At the r2SCAN+rVV10 level, iron iodide (FeI₃) [C2/m, #12] shows a mean distance from the Fe site to its 6 nearest neighbours of 2.766 Å.